{"formula": "GeSnTe₂", "sg": "Cm, no. 8", "case": "In atom occupying a Sn lattice site (In_Sn), 1 in 9", "xc": "AM05", "remark": "doubtful: it includes the strain energy of another functional's geometry", "ΔE_sub [eV]": 0.1}
{"formula": "Bi₂SbScTe₆", "case": "Cd atom occupying a Bi lattice site (Cd_Bi) (site 2 of 2) in a sheet, 1 in 4", "xc": "PET-MAD-S 1.6 (machine-learned potential)", "ΔE_sub [eV]": -0.2}
{"formula": "alpha-N₄Si₃", "case": "O atom occupying a N lattice site (O_N) (site 4 of 4), 1 in 16", "xc": "rev-vdW-DF2", "remark": "doubtful: it includes the strain energy of another functional's geometry", "ΔE_sub [eV]": 1.2}
{"formula": "SnGe2SiO8", "sg": "C2", "case": "Sb substituting for Ge, 1 in 4", "xc": "MACE-MPA-0 (machine-learned potential)", "ΔE_sub [eV]": 1.8}
{"formula": "Br₂Li₄Se₂Sr", "sg": "P4/mmm, no. 123", "case": "Cl atom occupying a Se lattice site (Cl_Se), 1 in 8", "xc": "DFT-LDA", "remark": "doubtful: it includes the strain energy of another functional's geometry", "ΔE_sub [eV]": 0.3}
{"formula": "PtSe₄Ti", "sg": "P-3m1, no. 164", "case": "Sb atom occupying a Pt lattice site (Sb_Pt), 1 in 6", "xc": "DFT-LDA", "remark": "doubtful: it includes the strain energy of another functional's geometry", "ΔE_sub [eV]": 0.6}
{"formula": "C₄Hf₃Ta", "sg": "R-3m, no. 166", "case": "Cl atom occupying a C lattice site (Cl_C) (next to 6 Hf), 1 in 16", "xc": "GGA-PBE", "ΔE_sub [eV]": 1.6}
{"formula": "CHf₂N₂Zr", "sg": "P3m1, no. 156", "case": "Ti atom occupying a Hf lattice site (Ti_Hf) (next to 3 C and 3 N), 1 in 8", "xc": "r2SCAN+SOC", "remark": "doubtful: it includes the strain energy of another functional's geometry", "ΔE_sub [eV]": 0.3}
{"formula": "CdHg₂Te₃", "sg": "P3m1, no. 156", "case": "As atom occupying a Te lattice site (As_Te) (next to 1 Cd and 3 Hg), 1 in 12", "xc": "PET-OMat-S (machine-learned potential)", "ΔE_sub [eV]": 0.9}
{"formula": "CsCl-type LiHg", "sg": "Pm-3m", "case": "Au substituting for Hg, 1 in 16", "xc": "DFT-LDA", "remark": "doubtful: it includes the strain energy of another functional's geometry", "ΔE_sub [eV]": -0.2}
{"formula": "Na3AgIn2", "sg": "Fd-3m", "case": "Au substituting for Ag, 1 in 4", "xc": "r2SCAN+D4", "remark": "doubtful: it includes the strain energy of another functional's geometry", "ΔE_sub [eV]": -0.7}
{"formula": "Ga₂InN₃", "sg": "P3m1, no. 156", "case": "Ge atom occupying an In lattice site (Ge_In) (site 1 of 2), 1 in 6", "xc": "r²SCAN", "remark": "doubtful", "ΔE_sub [eV]": -0.5}